Ti2NbAu intermetallic in Fm-3m
functional: DFT (PBEsol)
Debye temperature from elastic constants: 342.1 K